According to DFT (LDA), the (010) facet of In2GaP2As (Imm2) (film 12.2 angstroms in thickness) has an average nearest-neighbor distance of 2.417 Å, a height difference between the highest and lowest nuclei in the film of 10.42 Å and a min. internuclear distance of 2.341 Å.
According to DFT-PBEsol, a (001) film of In (thickness of about 7 Å, with substitution of the outermost In by Al) has an average nearest-neighbor distance of 2.790 Å, a geometric thickness (center to center of the outermost atoms) of 3.892 Å and a separation between a replacement atom and the closest atom in the rest of the thin film of 2.790 Å.
According to PBE+D3(BJ), a sheet of KYF2I2 (R3m) (1 layer) has an average nearest-neighbor distance of 2.638 Å, a geometric thickness (center to center of the outermost atoms) of 8.137 Å and a unit-cell parameter a of 4.076 Å.
At the DFT-PBE level, the (100) surface of Ca2Bi (I4/mmm) (12.1 Å film) shows an average nearest-neighbor distance of 3.243 Å, a height difference between the highest and lowest nuclei in the film of 10.45 Å and a min. internuclear distance of 3.067 Å.
At the DFT (LDA) level, the (110) surface of WMo4 (I4/m) (14.8 Å film) shows an average nearest-neighbor distance of 2.635 Å, a height difference between the highest and lowest nuclei in the film of 13.40 Å and a min. internuclear distance of 2.544 Å.
At the DFT-PBE level, the (10-10) surface of NiAs-type MgTe (P63/mmc) (11.0 Å film) shows an average nearest-neighbor distance of 2.943 Å, a height difference between the highest and lowest nuclei in the film of 9.867 Å and a min. internuclear distance of 2.918 Å.
At the DFT-PBE level, a (0001) film of K (thickness of about 8 Å, with substitution of the outermost K by Na) shows an average nearest-neighbor distance of 3.614 Å and a geometric thickness (center to center of the outermost atoms) of 2.404 Å.
At the DFT-PBE level, the (110) facet of MnCuInAl (P4mm) (film 8.4 angstroms in thickness) shows an average nearest-neighbor distance of 2.608 Å, a height difference between the highest and lowest nuclei in the film of 7.192 Å and a min. internuclear distance of 2.502 Å.
According to r2SCAN+D3(BJ), a sheet of SnSSe (C2/m) (1 layer) has an average nearest-neighbor distance of 2.615 Å, a geometric thickness (center to center of the outermost atoms) of 3.201 Å, a unit-cell parameter a of 3.742 Å and a b-axis lattice constant of 6.465 Å.
At the r2SCAN+D3(BJ) level, a sheet of arsenolamprite (As) (2-layer-thick film) shows an average nearest-neighbor distance of 2.469 Å, a geometric thickness (center to center of the outermost atoms) of 7.918 Å and a mean interlayer d-spacing of 5.541 Å.
According to DFT-PBEsol, the (001) facet of zincospiroffite (Zn2Te3O8) (film 11.5 angstroms in thickness) has an average nearest-neighbor distance of 1.914 Å, a height difference between the highest and lowest nuclei in the film of 10.81 Å and a min. internuclear distance of 1.856 Å.
At the DFT-r2SCAN level, the (010) facet of SnGeSb2Te5 (Cm) (film 9.3 angstroms in thickness) shows an average nearest-neighbor distance of 2.854 Å, a height difference between the highest and lowest nuclei in the film of 6.738 Å and a min. internuclear distance of 2.667 Å.
According to PBE+D3(BJ), a sheet of In2GaTe4 (P3m1) (1 layer) has an average nearest-neighbor distance of 2.772 Å, a geometric thickness (center to center of the outermost atoms) of 11.21 Å and a unit-cell parameter a of 4.337 Å.
At the DFT (LDA) level, the (100) facet of Pt2InAs (Pmn21) (film 3.7 angstroms in thickness) shows an average nearest-neighbor distance of 2.501 Å, a height difference between the highest and lowest nuclei in the film of 2.876 Å and a min. internuclear distance of 2.445 Å.
According to DFT-PBEsol, the (110) facet of beta-Zn2V2O7 (film 10.1 angstroms in thickness) has an average nearest-neighbor distance of 1.769 Å, a height difference between the highest and lowest nuclei in the film of 9.311 Å and a min. internuclear distance of 1.707 Å.
At the DFT-PBE level, the (001) facet of Li3Mg2 (C2/m) (film 8.9 angstroms in thickness) shows an average nearest-neighbor distance of 2.870 Å, a height difference between the highest and lowest nuclei in the film of 7.954 Å and a min. internuclear distance of 2.732 Å.